Calculations on C incorporated on the N sublattice (CN) (site 5 of 8) in ZnN₆ (P1) (1 out of 24) with r2SCAN yield a substitution energy of 2.01 eV.

With PBEsol, we obtain for Mg incorporated on the Pd sublattice (MgPd) in FeSi-type PdAl (1 out of 16) (remark: doubtful) a substitution energy of 1.61 eV.

Calculations on Na incorporated on the In sublattice (NaIn) in w-InN (1 out of 24) with rMS-RPBEl (remark: doubtful: it includes the strain energy of another functional's geometry) yield a substitution energy of 3.04 eV.

Calculations on Be substituting for Zn in kesterite Cu2ZnGeS4 (I-4) (1 in 4) with LAK (remark: doubtful: it includes the strain energy of another functional's geometry) yield a substitution energy of -0.03 eV.

Calculations on Ba substituting for Rb in RbCuC2 (P42/mmc) (1 in 8) with optB88-vdW (remark: doubtful: it includes the strain energy of another functional's geometry) yield a substitution energy of -0.62 eV.

With r2SCAN+rVV10, we obtain for Sn incorporated on the In sublattice (SnIn) (site 8 of 8) in Mg₂In₄Ga (P1) (1 out of 16) (remark: doubtful: it includes the strain energy of another functional's geometry) a substitution energy of 0.09 eV.

With r2SCAN, we obtain for Y incorporated on the Ca sublattice (YCa) in Ca₂IrSn₈ (P4/mmm) (1 out of 8) a substitution energy of -0.13 eV.

Calculations on In incorporated on the Hg sublattice (InHg) (site 1 of 2) in Hg₂Zn₄S₅Se (P3m1) (1 out of 6) with HSE06 (remark: doubtful) yield a substitution energy of 0.20 eV.

With PET-OMat-S (machine-learned potential), we obtain for Li incorporated on the Ti sublattice (LiTi) in ordered Zr₀.₅Ti₀.₅Se₂ (P2/m) (1 out of 4) (remark: doubtful: it includes the strain energy of another functional's geometry) a substitution energy of 2.88 eV.

Calculations on As incorporated on the P sublattice (AsP) (site 3 of 3) in SrPt₄P₆ (C2/c) (1 out of 24) with PET-MAD-S 1.6 (machine-learned potential) yield a substitution energy of 0.39 eV.

Calculations on Sn substituting for In in BaCa2Mg2In2 (R-3m) (1 in 8) with r2SCAN+SOC yield a substitution energy of -0.70 eV.

Calculations on Zr substituting for Ta in TaRu3Al2 (P4/mmm) (1 in 4) with r2SCAN yield a substitution energy of 0.24 eV.

With PBEsol, we obtain for Ga incorporated on the Ir sublattice (GaIr) in CaIrO₃ (P6₃22) (1 out of 6) a substitution energy of -2.36 eV.

With r2SCAN, we obtain for Bi substituting for Ga in L12 Fe3Ga (Pm-3m) (1 in 8) a substitution energy of 2.47 eV.

Calculations on Cd substituting for Tl (site 1 of 4) in Tl4SiS4 (Cc) (1 in 16) with SevenNet-l3i5 (machine-learned potential) yield a substitution energy of 0.26 eV.

With HSE06, we obtain for Mn incorporated on the Ti sublattice (MnTi) in C15 TiCr₂ (1 out of 8) (remark: doubtful) a substitution energy of 1.46 eV.

With r2SCAN, we obtain for Cd incorporated on the Zn sublattice (CdZn) in SrPt₂ZnIn (I4̄m2) (1 out of 5) a substitution energy of 0.15 eV.

Calculations on Mn substituting for Fe in EuFe2Si2 (I4/mmm) (1 in 10) with MACE-MPA-0 (machine-learned potential) yield a substitution energy of 0.23 eV.

With BEEF-vdW, we obtain for Sb substituting for Se in CdHg3SeTe3 (R3m) (1 in 4) (remark: doubtful: it includes the strain energy of another functional's geometry) a substitution energy of 1.10 eV.

With r2SCAN, we obtain for Bi incorporated on the Te sublattice (BiTe) in Cd₂HgSe₂Te (Imm2) (1 out of 5) a substitution energy of 1.83 eV.

Calculations on Cl substituting for Te (site 1 of 2) in Sc6As2Te3Se (P-1) (1 in 9) with HSE06 yield a substitution energy of 0.25 eV.

With MACE-MPA-0 (machine-learned potential), we obtain for Er incorporated on the Th sublattice (ErTh) in C15 Mg₂Th (1 out of 8) a substitution energy of -0.06 eV.

With PBEsol, we obtain for Cd substituting for Hg in AgHg2GaTe4 (I-42m) (1 in 8) a substitution energy of -0.45 eV.

With r2SCAN, we obtain for Rh incorporated on the Ti sublattice (RhTi) in half-Heusler TiPtGe (F4̄3m) (1 out of 8) a substitution energy of 3.96 eV.

Calculations on In substituting for Pt (next to 3 Se and 3 Te) in Pt5Se6Te4 (P-3m1) (1 in 20) with r2SCAN+SOC (remark: doubtful: it includes the strain energy of another functional's geometry) yield a substitution energy of -0.05 eV.

With r2SCAN, we obtain for N incorporated on the O sublattice (NO) (next to 2 Sc and 2 Y) in YSc₂O₄ (Cmcm) (1 out of 24) a substitution energy of 2.34 eV.

Calculations on P incorporated on the C sublattice (PC) (next to 6 Ti) in HfTi₄C₂N₃ (R3m) (1 out of 8) with HSE06 yield a substitution energy of 1.80 eV.

Calculations on Ru incorporated on the Ti sublattice (RuTi) in NiAs-type TiS (1 out of 18) with PET-OMAD-S (machine-learned potential) yield a substitution energy of 2.88 eV.

With r2SCAN, we obtain for As incorporated on the W sublattice (AsW) in hexagonal WSi₂ (1 out of 9) a substitution energy of 4.77 eV.

With PBEsol, we obtain for In substituting for Sn in Ni2AuSn (I4/mmm) (1 in 8) a substitution energy of -0.06 eV.

With PET-OMat-S (machine-learned potential), we obtain for Na incorporated on the In sublattice (NaIn) in fluorite-type PtIn₂ (1 out of 16) a substitution energy of 0.42 eV.

With r2SCAN+rVV10, we obtain for Mn incorporated on the Ti sublattice (MnTi) in Ti₂Co₃Si (P6₃/mmc) (1 out of 12) (remark: doubtful: it includes the strain energy of another functional's geometry) a substitution energy of 0.67 eV.